DFT results

Compound & System & Functional & Remark & Result \\
\hline
Si-H cleavage by HF$_2$⁻(aq) in SiH$_2$(OH)-H & 3 extra explicit H2O, [etchant] = 1 M, associative pathway & ωB97M-V/C-PCM//B3LYP-D4 & this method missed its lab check; the change with temperature is unreliable & log10 k (Eyring, per bond, k in s⁻¹, 80 °C, 1 M etchant) 3.8 \\
rock-salt MgO with 2 Al for Mg and 1 Mg vacancy in 16 formula units & lowest arrangement found, stress-free, space group I4/mmm, pseudocubic axes a ≤ b ≤ c & DFT-PBEsol & not checked against measurements & a 4.177 Å; b-axis length 4.181 Å; cell length c 4.181 Å; unit-cell volume per formula unit (V/Z) 18.25 Å3 \\
reaction CH* → C* + H* on Al/Cu-terminated θ-CuAl2(101) & - & harmonic transition-state theory on r2SCAN+rVV10//rev-vdW-DF2 & the same calculation in rev-vdW-DF2 missed its lab check on barriers & log10 of the forward rate coefficient in s⁻¹ at 200 °C -0.7; log10 of the forward rate coefficient in s⁻¹ at 300 °C 1.8; log10 of the forward rate coefficient in s⁻¹ at 400 °C 3.5 \\
clean (100) surface of TiN & surface Ti atom (bonded to 5 N, and to Cl of the adsorbate; level with the adsorbate-free surface's top heavy atom; one of 3 alike) beside reacted GaCl3 (split into ClGa (on Ti) and 2 × Cl (on Ti)), surface coverage 0.86 nm⁻² & RPBE ΔSCF on r2SCAN+rVV10 geometries & its lab check passed, but had no case like this; its calibration, in a metal, may not carry over; other products may be lower & BE(Ti 2p3/2) relative to the Fermi edge with single-line experimental calibration 455.09 eV \\
zinc blende GaN with Sr on 8.33% of the cation sites and Hf on 8.33% of the cation sites & stress-free, one quasi-random Ga40Sr4Hf4N48 cell & r2SCAN+rVV10 & not checked against measurements & lattice constant a 4.605 Å \\
C-type yttrium(III) oxide & substitutional Ca impurity at the Y site complexed with a substitutional Al impurity at the Y site, charge 0, spin 1/2, on the Y site with 6 O at a mean 2.28 Å and the Y site with 6 O at a mean 2.28 Å, about C1 symmetry, nucleus: Ca with 6 O at 2.33 to 2.55 Å, part of the defect, 2.37 Å from the atom with the most spin & DFT-HSE06 & a lower, rearranged state exists & C$_Q$(⁴³Ca) -4.28 MHz; quadrupole asymmetry parameter 0.36; site spin magnetisation (Voronoi-cell integration) -0.004 electrons; s-projected spin magnetization within the atom's PAW sphere -0.001 electrons; d-orbital spin population in the atom's PAW sphere -0.002 electrons \\
Au/wurtzite ZnO(10$\bar{1}$0) (single adatom, bare surface) & - & DFT-PBEsol & the same calculation in r2SCAN+rVV10 missed its lab check on barriers & minimum activation energy for surface diffusion by hopping 0.195 eV; E$_d$ (hopping, second easiest direction) 0.564 eV \\
single Au atom adsorbed at the B step edge (triangular microfacet) of Ir(111) & - & transition-state theory on RPBE with r2SCAN+rVV10's prefactor & the same calculation in r2SCAN+rVV10 missed its lab check on barriers & on-terrace surface-diffusion hopping rate per path at 25 °C 6.1e+09 s⁻¹; on-terrace surface-diffusion hopping rate per path at 100 °C 1.8e+10 s⁻¹; on-terrace surface-diffusion hopping rate per path at 250 °C 6e+10 s⁻¹ \\
amorphous GaZnO_x (Ga/Zn = 1/2) & O atom (of a hydroxyl; neighbours Zn at 1.87 Å (which has 4 O), Zn at 1.93 Å (4 O); H at 0.972 Å; 0.97 Å from the defect) at interstitial H (charge +1; as a hydroxyl; nearest metals Zn at 2.4 Å, Zn at 2.5 Å, Ga at 2.6 Å, Zn at 2.7 Å and Ga at 3.4 Å) & r2SCAN with a full core hole & such values missed their lab check; a learned potential made the glass; includes a lasting rearrangement of the glass & O K-edge absorption onset shift relative to the same atom without the defect 2.05 eV; ΔE$_{centroid}$ (O K-edge XAS, relative to the same atom without the defect) 0.77 eV \\
amorphous SiBCN (hydrogen content 8 at.%, cell composition Si$_{28}$B$_{24}$N$_{54}$C$_8$H$_{10}$) & reaction Si-C + CH3OH → Si-OCH3 + H-C of one molecule with one Si-C bond, reaction at the bond whose TS lies lowest of those examined & rev-vdW-DF2 on r2SCAN+rVV10 geometries & barely checked against measurements; the glass is a bond-switching model; this glass's gap and easiest reactions may be those of defects; probably about 0.2 eV too low, to judge by coupled cluster on molecules; the molecule may have easier ways to react; the attacked bond doesn't fully break & activation energy relative to the molecule's lowest-energy state next to the bond 0.67 eV \\
hydrogen-terminated silicon (110) with one hydrogen atom on each outermost silicon atom & O atom (in HO4Ru; bonded to Ru, and to Si of the surface; O-Ru 2.05 Å, O-surface Si 1.61 Å; one of 2 alike) of reacted RuO4 (split into HO3Ru (with H from the slab, on Si) and O (on Si)), surface coverage 0.80 nm⁻² & HSE06 ΔSCF on r2SCAN+rVV10 geometries & its lab check passed, but had no case like this; other products may be lower & O 1s BE (vs. E$_{vac}$ of the adsorbate-free surface, one-point calibration to experiment) 533.88 eV \\
heavily doped InSb (F-43m) with 3.12% substitution of Sb by Se ([Se] = 4.5×10²⁰ cm⁻³) & regular array of uncharged dopant atoms, r2SCAN+rVV10-optimized cell of the undoped host, spin-orbit effects omitted & DFT-r2SCAN & the same calculation in HSE06 missed its lab check; the doped cell's gap is inverted & calculated doping-induced band gap change between the host-like band edges -0.106 eV \\